Computed values

r2SCAN+rVV10 gives Fm-3m Au(100) on I4/mmm Ba2SnO4(001) (remark: this method failed a lab check: work of separation) a work of separation (WoS) of 0.750 J m⁻².
r2SCAN+rVV10 gives a Ni3Si(100)/SrTiO3(100) junction (remark: this method failed a lab check: work of separation) a work of separation (WoS) of 2.38 J m⁻².
r2SCAN+rVV10 gives an Au(110)/Ag2O3(010) junction (remark: this method failed a lab check: work of separation) a work of separation (WoS) of 1.93 J m⁻².
r2SCAN+rVV10 predicts that an Ir4Si5(100)/tetragonal MoO2(100) junction, coincidence cell 2 has a work of separation (WoS) of 1.49 J m⁻², a d_min (film–substrate) of 1.64 Å and a contact potential difference of -1.57 eV.
r2SCAN+rVV10 predicts that a ZnAl2Te4(001)/BaSnO3(110) junction, coincidence cell 4 has a work of separation (WoS) of 1.29 J m⁻², a d_min (film–substrate) of 1.79 Å and an interface dipole potential step ΔV of 1.27 eV.
r2SCAN+rVV10 predicts that Fm-3m NiSi2(111) on Pnnm CaCl2(010) (remark: this method failed a lab check: work of separation) has a work of separation (WoS) of 0.255 J m⁻².
r2SCAN+rVV10 predicts that Fm-3m NbN(100) on P3121 B2O3(10-11), fit 2 (remark: this method failed a lab check: work of separation) has a work of separation (WoS) of 0.650 J m⁻².
r2SCAN+rVV10 predicts that an InGaAs2(001) [zincblende (100)]/BaSnO3(100) junction has a work of separation (WoS) of 1.44 J m⁻², a d_min (film–substrate) of 1.85 Å and an interface dipole potential step ΔV of -0.180 eV.
r2SCAN+rVV10 predicts that a 4H SiC(11-20)/ScPO4(110) junction has a work of separation (WoS) of 1.55 J m⁻², a d_min (film–substrate) of 1.53 Å and an interface dipole potential step ΔV of 0.564 eV.
r2SCAN+rVV10 predicts that a Ba3SiO5(001)/rhombohedral Ga2O3(01-12) junction has a work of separation (WoS) of 1.28 J m⁻², a d_min (film–substrate) of 1.81 Å and an interface dipole potential step ΔV of -2.79 eV.
r2SCAN+rVV10 predicts that a TaIr3(110)/Sr3Sn2O7(100) junction (remark: this method failed a lab check: work of separation) has a work of separation (WoS) of 1.67 J m⁻².
r2SCAN+rVV10 gives a BaO2H2(001)/CuInS2(101) junction a work of separation (WoS) of 0.802 J m⁻², a d_min (film–substrate) of 2.07 Å and an interface dipole potential step ΔV of -2.01 eV.
r2SCAN+rVV10 gives a TaIr3(111)/PdTe2(0001) junction a work of separation (WoS) of 2.24 J m⁻², a d_min (film–substrate) of 2.59 Å and a contact potential difference of 0.632 eV.
r2SCAN+rVV10 gives P63/mmc Re(0001) on F-43m BAs(110) (remark: this method failed a lab check: work of separation) a work of separation (WoS) of 3.02 J m⁻².
r2SCAN+rVV10 gives Fm-3m ZrO2(110) on F-43m InSb(110), fit 2 a work of separation (WoS) of 0.800 J m⁻², a d_min (film–substrate) of 2.06 Å and an interface dipole potential step ΔV of -1.24 eV.
r2SCAN+rVV10 predicts that a Lu2SiO5(11-1)/SrSi6N8(010) junction has a work of separation (WoS) of 2.33 J m⁻², a d_min (film–substrate) of 1.64 Å and an interface dipole potential step ΔV of -1.25 eV.
r2SCAN+rVV10 predicts that a Mg(0001)/Hf2S(10-10) junction has a work of separation (WoS) of 1.59 J m⁻², a d_min (film–substrate) of 2.37 Å and a contact potential difference of -0.417 eV.
r2SCAN+rVV10 gives a Cu(110)/NdCuS2(001) junction (remark: this method failed a lab check: work of separation) a work of separation (WoS) of 1.42 J m⁻².
r2SCAN+rVV10 predicts that a NbTe2(20-1)/Ru(10-11) junction has a work of separation (WoS) of 2.06 J m⁻², a d_min (film–substrate) of 2.59 Å and a contact potential difference of -0.0131 eV.
r2SCAN+rVV10 gives a TmMg(100)/NbSb2(20-1) junction a work of separation (WoS) of 2.72 J m⁻², a d_min (film–substrate) of 2.91 Å and a contact potential difference of -1.69 eV.
r2SCAN+rVV10 predicts that a TiPtGe(110)/cubic LaAlO3(110) junction has a work of separation (WoS) of 2.03 J m⁻², a d_min (film–substrate) of 1.84 Å and an interface dipole potential step ΔV of 0.490 eV.
r2SCAN+rVV10 gives an AlGaAs2(100) [zincblende (110)]/monoclinic Ga2O3(100) junction a work of separation (WoS) of 0.867 J m⁻², a d_min (film–substrate) of 1.82 Å and an interface dipole potential step ΔV of 0.568 eV.
r2SCAN+rVV10 predicts that a hexagonal C(0001)/KrF2(112) junction (remark: this method failed a lab check: work of separation) has a work of separation (WoS) of 0.202 J m⁻².
r2SCAN+rVV10 gives an YSF(0001)/rhombohedral Al2O3(0001) junction a work of separation (WoS) of 1.67 J m⁻², a d_min (film–substrate) of 1.73 Å and an interface dipole potential step ΔV of 1.28 eV.
r2SCAN+rVV10 predicts that a Ni3Si(100)/Ca2Sn(100) junction (remark: this method failed a lab check: work of separation) has a work of separation (WoS) of 2.27 J m⁻².
r2SCAN+rVV10 predicts that P-3m1 Ta2C(0001) on I4/mcm Zr2Si(211), fit 2 has a work of separation (WoS) of 4.47 J m⁻², a d_min (film–substrate) of 2.55 Å and a contact potential difference of 0.992 eV.
r2SCAN+rVV10 predicts that P4/mmm NbRu(101) on Pnma IrSi(101), fit 2 has a work of separation (WoS) of 4.20 J m⁻², a d_min (film–substrate) of 2.44 Å and a contact potential difference of -0.727 eV.
r2SCAN+rVV10 predicts that a HfMo2(111)/Ti(0001) junction, coincidence cell 3 has a work of separation (WoS) of 5.36 J m⁻², a d_min (film–substrate) of 2.60 Å and a contact potential difference of 0.127 eV.
r2SCAN+rVV10 predicts that an Al(100)/TlBiTe2(10-11) junction, coincidence cell 4 (remark: this method failed a lab check: work of separation) has a work of separation (WoS) of 0.731 J m⁻².
r2SCAN+rVV10 gives I4/mcm Ir3Si(001) on P63/mmc Tb(10-10) a work of separation (WoS) of 4.79 J m⁻², a d_min (film–substrate) of 2.56 Å and a contact potential difference of 1.91 eV.
r2SCAN+rVV10 gives a Ti3Ge(110)/Au(111) junction a work of separation (WoS) of 3.06 J m⁻², a d_min (film–substrate) of 2.72 Å and a contact potential difference of -1.53 eV.
r2SCAN+rVV10 predicts that a Pd(111)/VIr3(111) junction has a work of separation (WoS) of 4.74 J m⁻², a d_min (film–substrate) of 2.69 Å and a contact potential difference of -0.0951 eV.